Computed values

Q: What does r2SCAN+rVV10 give for a surface C atom (bonded to 2 H and Si, and to C of the adsorbate; 0.5 Å below the adsorbate-free surface's top heavy atom) beside reacted CF2 (turned into CHF2 (with H from the slab, on C)) on α-cristobalite SiO2(101) with a surface Si–CH3 density of 4.9 nm⁻² (θ = 0.61 nm⁻²) (remark: other products may be lower)?
A: The length of the C–H bond is 1.09 angstrom, the length of the C–Si bond is 1.86 angstrom and the bond length from surface C to adsorbate C is 1.50 angstrom.

Q: What does HISS + one-dimensional multiphonon theory with HSE06 coupling give for a missing tungsten atom (v_W) in 2H-tungsten diselenide (net magnetization 2 μB (q = 0), 3 μB (q = -1), metastable geometry for q = 0) (remark: the spin is unsure; the carrier changes its orbital on the way; from an extrapolated curve; other routes probably dominate; such values missed their lab check badly, and real capture can be far faster)?
A: The hole-capture cross section of the -1 charge state at 300 K, direct multiphonon process is 8.6e-20 cm².

Task: estimate the LAK on r2SCAN geometries result for an O atom (bonded to 1 In and 2 Ga; to 2 In and 1 Ga without the defect; 1.89 Å from the defect) at an O vacancy holding one H (charge +1; as H on metal; the missing O was bonded to 3 Ga; nearest metals Ga at 1.9 Å, Ga at 1.9 Å, Ga at 2.6 Å, In at 3.2 Å and Ga at 3.3 Å) in amorphous In-Ga oxide (In:Ga = 1:2) (remark: such values missed their lab check; a learned potential made the glass).
Answer: ¹⁷O quadrupolar coupling constant C_Q 5.28 MHz

Q: What does HSE06 give for the F-decorated V_O near the interface between the (100) face of orthorhombic HfO2 and amorphous SiO2 (located 0.7 Å inside the orthorhombic HfO2 layer from interface 1) (remark: one site in one model; this method missed its lab check)?
A: The Fermi energy, from the orthorhombic HfO2 VBM, at which charge states +1 and -1 are equally stable is 5.75 eV.

Task: estimate the r2SCAN+rVV10 result for the reaction Ge-S + NH3 → Ge-NH2 + H-S of one molecule with one Ge-S bond in non-crystalline GeS2 (attack on Ge bonded to 4 S, cleaving one typical 2.21 Å bond to S that bridges 2 Ge at 99°) (remark: not checked against measurements; a learned potential made the glass).
Answer: insertion energy of the intact molecule from the gas phase to a site beside the bond in the empty glass -0.69 eV

Task: estimate the HSE06 (partly with r2SCAN force constants) + T-matrix and Boltzmann transport result for arsenic in an interstitial position (As_i) in wurtzite beryllium oxide (space group P63mc, no. 186) (BTE-RTA, T = 300 K, q = +3, n_def = 1e20 cm⁻³, carrier-phonon scattering not included) (remark: the same calculation in r2SCAN missed its lab check on dopants that give free carriers; the defect's scattering is probably a little low).
Answer: phonon frequency at 50% cumulative lattice thermal conductivity 8.2 THz and cutoff phonon mean free path for 50% accumulation of κ_lat 26 nm

Q: What does PBEsol on HSE06 geometries give for a selenium-for-oxygen substitution (Se_O) in monoclinic zirconia (space group P21/c, no. 14) (charge +1, spin 1/2, on the O site with 3 Zr at a mean 2.09 Å, about C1 symmetry, nucleus: O with 4 Zr at 2.14 to 2.36 Å, 2.96 Å from the atom with the most spin) (remark: this charge is never the stable one)?
A: The isotropic ¹⁷O HFCC is -8.35 MHz, the anisotropic ¹⁷O hyperfine coupling constant b (A∥ = a + 2b) is -2.87 MHz, the ¹⁷O NQCC is -0.83 MHz and the net spin within the atom's Voronoi cell is 0.020 electrons.

Q: What does HSE06 on r2SCAN geometries give for an O atom (bonded to 1 In and 2 Ga; 3.74 Å from the defect) at an O vacancy (charge +2; the missing O was bonded to 3 Ga; nearest metals Ga at 2.4 Å, Ga at 2.7 Å, Ga at 2.9 Å, Ga at 3.3 Å and Ga at 3.5 Å) in a-InGaZnO (In:Ga:Zn = 1:4:1) (remark: such values missed their lab check; a learned potential made the glass)?
A: The ¹⁷O quadrupolar coupling constant C_Q is 4.94 MHz.

Q: What does PBEsol (partly with r2SCAN force constants) + T-matrix and Boltzmann transport give for a phosphorus-for-oxygen substitution (P_O) in rutile tin dioxide (space group P42/mnm, no. 136) (q = +3, P relaxed into a vacancy–P_i-like complex, phonon–electron scattering omitted, n_def = 1 × 10^20 cm^-3, directional avg.) (remark: the same calculation in r2SCAN missed its lab check on dopants that give free carriers; the defect's scattering is probably a little low)?
A: The 200 K lattice thermal conductivity is 21.8 W/(m·K), the 400 K lattice thermal conductivity is 14.0 W/(m·K) and the 600 K lattice thermal conductivity is 10.4 W/(m·K).

Task: estimate the r2SCAN+rVV10 result for the removal of one surface atom as RuBr4(g) on Br-covered Ru(10-10) at a coverage of 4.4 Br atoms/nm², starting from the clean surface (surface area of 0.92 nm² per cell) (remark: not checked against measurements; an upper bound; r2SCAN+rVV10's magnetism here may be an artefact).
Answer: minimum removal energy over the sites sampled, any ligands coming from the surface 11.75 eV

Task: estimate the PBEsol result for an atomic Br adsorbate on the (111)-oriented surface of cubic Cu (copper) (space group Fm-3m, no. 225) (stepped (332) slab, no reconstruction, step type: B (close-packed, triangular microfacet), terrace width: 11.7 Å, coverage: 1 Br per 7.6 Å of step, site: step, bonded neighbors: 2 edge Cu).
Answer: z − z(unrelaxed step edge) 1.82 angstrom, lateral offset from the unrelaxed step edge toward the lower terrace 0.57 angstrom and nearest Br–Cu separation 2.35 angstrom

Task: estimate the r²SCAN result for an O atom (bonded to 3 Ga and 1 Zn; to 3 Ga without the defect; 2.80 Å from the defect) at an O vacancy (charge +2; the missing O was bonded to 2 Ga and 1 Zn; nearest metals Ga at 1.9 Å, Ga at 2.0 Å, Zn at 2.0 Å, Zn at 3.2 Å and Ga at 3.3 Å) in a-GaZnO (Ga:Zn = 2:1) (remark: such values missed their lab check; a learned potential made the glass; includes a lasting rearrangement of the glass; the sign means little, as η is near 1).
Answer: ¹⁷O quadrupolar coupling constant C_Q -2.73 MHz and asymmetry parameter η of the electric field gradient tensor 0.99

Task: estimate the LAK on r2SCAN geometries result for a Ga atom (bonded to 4 O; to 5 O without the defect; 2.40 Å from the defect) at an O vacancy (charge 0; the missing O was bonded to 4 Ga; nearest metals Ga at 1.9 Å, Ga at 1.9 Å, Ga at 2.4 Å, Ga at 2.8 Å and Ga at 3.1 Å) in a-InGaO (In:Ga = 1:5) (remark: such values missed their lab check; a learned potential made the glass; includes a lasting rearrangement of the glass).
Answer: C_Q(⁷¹Ga) -15.0 MHz

Task: estimate the PBEsol ΔSCF on r2SCAN+rVV10 geometries result for a C atom (in C2H5N; bonded to 3 H and N) of the adsorbed product of the step NMe2* → MeN=CH2* + H* (earlier: NMe2 is adsorbed alone) on bare W(110) (coverage 0.88 per nm²) (remark: not checked against measurements; the product may have lower forms).
Answer: core-level C 1s binding-energy shift (relative to C bonded to 3 H and N in gaseous HNMe2, after adding the adsorbate-free surface's work function) -1.10 eV

Task: estimate the r2SCAN with half a core hole result for an O atom (of a hydroxyl; neighbours Zn at 2.02 Å (which has 4 O), Zn at 2.06 Å (4 O), In at 2.20 Å (5 O); H at 0.990 Å; 0.99 Å from the defect) at interstitial H (charge +1; as a hydroxyl; nearest metals Zn at 2.4 Å, Zn at 2.4 Å, Zn at 2.6 Å, Zn at 2.6 Å and In at 2.6 Å) in a-InZnO (In:Zn = 1:3) (1 eV line broadening, absolute energy scale set by the measured peak of ZnO) (remark: not checked against measurements; a learned potential made the glass).
Answer: peak photoabsorption cross section in the single-peaked O K-edge spectrum 1.74 Mb

Task: estimate the LAK on r2SCAN geometries result for an O atom (neighbours Zn at 1.95 Å (which has 4 O), Zn at 1.99 Å (4 O), Zn at 2.06 Å (4 O), In at 2.22 Å (4 O); 2.88 Å from the defect) at an O vacancy with one H 3.9 Å away (charge 0; as H on metal; the missing O was bonded to 1 In and 3 Zn; the metals nearest to the vacant site are In at 1.9 Å, Zn at 1.9 Å, In at 2.4 Å, In at 2.6 Å and Zn at 3.2 Å) in a-InZnO (In:Zn = 1:2) (remark: a learned potential made the glass; it may ionize in a larger cell; this form is never the stable one in HSE06).
Answer: integrated s spin density within the atom's PAW sphere 0.005 electrons and atomic p spin population (PAW sphere) 0.051 electrons

Task: estimate the r2SCAN+rVV10 result for the reaction O-H* + Mn(EtCp)2 → O-Mn(EtCp)* + EtCpH (first ligand exchange) on hydroxylated α-Al2O3(0001) with 15.3 bridging OH/nm² (A = 1.37 nm² per surface cell) (remark: crowded by its periodic images).
Answer: qB(reacting H, TS) 0.45 e and qB(reacting Mn, TS) 1.41 e

Task: estimate the r2SCAN molecular dynamics result for a recoiling B atom in BN (hexagonal BN structure, bonded to 3 N, 192-atom cell at 0 K, at r2SCAN+rVV10's lattice, kicked along [0.37 -1 0.63 0.62], 58° from pointing at a bonded neighbour, on a line that passes 0.6 Å from the N atom 4.1 Å ahead).
Answer: peak kinetic energy of any non-PKA atom (24.8 eV recoil) 2.2 eV, peak kinetic energy of any non-PKA atom (29.7 eV recoil) 3.1 eV, peak kinetic energy of any non-PKA atom (35.7 eV recoil) 5.7 eV, peak kinetic energy of any non-PKA atom (39.1 eV recoil) 7.2 eV and peak kinetic energy of any non-PKA atom (42.8 eV recoil) 8.9 eV

Q: What does r2SCAN+rVV10 on rescaled r2SCAN geometries give for boron trapped by the aluminum vacancy in tetragonal TiAlN2 (space group I41/amd, no. 141) (remark: not checked against measurements; the lone vacancy reconstructs, with one Ti atom moved from its own site to a site of Al)?
A: The log₁₀ cv for 50% B trapping at 100 °C (cv in vacancies per host atom) is -57.1, the log₁₀ cv for 50% B trapping at 400 °C (cv in vacancies per host atom) is -31.7 and the log₁₀ cv for 50% B trapping at 800 °C (cv in vacancies per host atom) is -19.9.

Q: What does r²SCAN give for a Zn atom (bonded to 4 O; 3.58 Å from the defect) at an O vacancy holding one H (charge +1; as H on metal; the missing O was bonded to 2 In, 1 Ga and 1 Zn; nearest metals Ga at 1.6 Å, Zn at 2.1 Å, In at 2.4 Å, In at 2.5 Å and Ga at 3.2 Å) in amorphous In-Ga-Zn oxide (In:Ga:Zn = 4:1:1) (remark: such values missed their lab check; a learned potential made the glass)?
A: The ⁶⁷Zn NMR quadrupolar coupling parameter C_Q is -14.4 MHz and the asymmetry parameter η of the electric field gradient tensor is 0.88.

Q: What does PBE0-D3(BJ)/SMD//B3LYP-D4 give for the reaction in water of the HF2⁻ anion with the silicon nitride model compound Si(NH2)3-NH2 to break the Si–N bond (+1 explicit H2O, [etchant] = 1 M, associative route) (remark: this method missed its lab check; the change with temperature is unreliable; with so few waters the barrier may be far off; ωB97M-V's Si-N barriers are far below those from measured etch rates)?
A: The log10 of the reaction rate per bond in 1/s from the Eyring equation at 80 °C with 1 M etchant is 2.4.

Task: estimate the LAK on r2SCAN geometries result for an H atom (neighbours Ga at 1.66 Å (which has 3 O), Zn at 1.73 Å (3 O); nearest O at 2.83 and 2.86 Å) at an O vacancy holding two H (charge +2; as one H on metal and a hydroxyl; the missing O was bonded to 2 Ga and 1 Zn; nearest metals Zn at 1.7 Å, Ga at 1.8 Å, Ga at 3.0 Å, Ga at 3.1 Å and Ga at 3.6 Å) in amorphous Ga-Zn oxide (Ga:Zn = 1:1) (remark: such values missed their lab check, which had only other elements; a learned potential made the glass; includes a lasting rearrangement of the glass).
Answer: ²H C_Q 0.068 MHz and asymmetry parameter η of the electric field gradient tensor 0.42

Task: estimate the RPBE ΔSCF on r2SCAN+rVV10 geometries result for a surface Al atom (bonded to 8 Al, and to C of the adsorbate; 0.1 Å below the adsorbate-free surface's top heavy atom; one of 3 alike) beside reacted hexafluorobutadiene (split into 2 × F (on Al) and C4F4 (on Al)) on uncovered (111) face of aluminum (θ = 0.91 nm⁻²) (remark: its lab check passed, but had no case like this; other products may be lower).
Answer: Al 2p3/2 binding energy (referenced to the Fermi level, calibrated to one measured line) 72.62 eV and binding energy offset of the aluminum 2p3/2 photoemission peak from the substrate's own peak -0.02 eV

Q: What does B3LYP-D4/C-PCM give for the second intermediate in the aqueous cleavage of the Si-H bond of Si-H at a corner of a ten-atom cage cut from silicon and capped with H, as on a (111) face (a cluster model of silicon) by OH⁻ with N(CH3)4⁺ (3 further explicit waters, etchant at 1 mol/L, its parts already together, associative path; at this point: with the bond broken and a new group on the center)?
A: The silicon–hydrogen separation along the bond to the leaving group is 3.389 angstrom, the new Si–O bond length is 1.662 angstrom and the angle subtended at the central atom by the added group and the leaving group is 38 deg.

Task: estimate the LDA on r2SCAN+rVV10 geometries result for an isolated slab with 6 metal-atom layers built from bulk ferroelectric Pca21 ZrO2 in the (001) orientation (polar axis along c, 1×2 supercell (53 Å²) with 2 OH⁻ adsorbed on the positive surface and 2 H⁺ on the negative surface, 2 Dy substituting for Zr and 1 oxygen vacancy, dopants in the outermost cation layer of the positive polar surface) (remark: the same calculation in r2SCAN+rVV10 missed its lab check; includes a lasting rearrangement of the host; the doped film is only metastable with the dopants in the middle; includes a rearrangement of a face with the dopants in the middle).
Answer: E_seg(Dy) vs. slab center, negative means segregation is favored -0.068 eV per Dy

Task: estimate the HSE06 result for B on Si's site with added H near the interface of nitrided SiO2 on 4H-SiC(11-20) (site 1.9 Å into 4H-SiC from slab interface 1) (remark: one site in one model; one charge is only metastable; this method missed its lab check).
Answer: Et − Ev (+2/+1), 4H-SiC -0.34 eV, Et − Ev (+1/0), 4H-SiC -0.30 eV and Et − Ev (0/-1), 4H-SiC 3.69 eV

Task: estimate the r²SCAN result for a single Br atom inserted into amorphous Ti37Al27C36 (in one cell, at the most stable site, with nearby atoms Al 2.47, Al 2.76, Ti 2.77, Ti 2.77, Ti 2.87 Å away) (remark: a most stable site has a host atom moved to another place, and a lower one may have been missed; a learned potential made the glass).
Answer: wavenumber of the lowest of three localised bromine modes in a rigid host 110 1/cm, second-highest of the three vibrational frequencies of Br in the frozen host 137 1/cm and highest of the three Br vibrational frequencies with host atoms fixed 169 1/cm

Q: What does HSE06 ΔSCF on r2SCAN+rVV10 geometries give for a surface Ti atom (bonded to 5 O, and to C of the adsorbate; 0.9 Å below the adsorbate-free surface's top heavy atom) beside the adsorbed product of the step ZnEt2 → ZnEt* + Et* on TiO2(110) (rutile, clean surface) (θ = 0.87 nm⁻²) (remark: its lab check passed, but had no case like this; its calibration, in a metal, may not carry over; the product may have lower forms; less sure, as electrons probably drifted into a level that the hole pulls down; less sure for a transition metal in a compound)?
A: The Ti 2p3/2 core ionization energy (relative to the vacuum level of the surface with no adsorbate, calibrated using one experimental peak) is 463.29 eV.

Task: estimate the optB88-vdW//rev-vdW-DF2 result for the surface reaction CH3C(CH3)N* → CH3C(CH2)N* + H* over θ-CuAl2(101) (Al/Cu termination) (remark: not checked against measurements).
Answer: ΔE_rxn (species adsorbed separately) 0.34 eV

Q: What does harmonic transition-state theory on RPBE//rev-vdW-DF2 give for the reaction Co(CH3CH(CH3)NCHCNCH(CH3)CH3)* → Co* + CH3CH(CH3)NCHCNCH(CH3)CH3* on Co/Si-terminated CoSi(100) precovered with 12.8 Si per nm² (1.56 nm² cell) (remark: the surface itself rearranges; the layer rearranges into a higher form than its reference, and a lower one may exist; the path may rise further; only an estimate, as no saddle converged)?
A: The log10 of the reverse rate constant in s⁻¹ at 300 °C, per site at unit coverages is -3.6.

Task: estimate the rev-vdW-DF2 result for Mo(CH2CHCHCH2)3 adsorbed on CO-precovered Mo(110) with 9.1 CO per nm² (in-plane cell area 1.75 nm²) (remark: the program warned about an electronic state; includes a transfer of charge that depends on the cell, and is probably overstated).
Answer: adsorbate net charge from Bader charge analysis 0.67 e, adsorption-induced work function change -1.77 eV and highest-frequency harmonic mode of the adsorbate 3166 1/cm

Q: What does RPBE//r2SCAN+rVV10 give for the ligand transfer F* + BCl3 → Cl* + BFCl2, which hands Cl to a top Cd atom (originally bonded to 7 F) on (111)-oriented CdF2 surface (surface area of 1.50 nm² per cell) (remark: not checked against measurements)?
A: The E(most strongly bound state found) − E(separated reactants) is -1.48 eV and the reaction energy from the most stable bound state found to the separated products is 0.41 eV.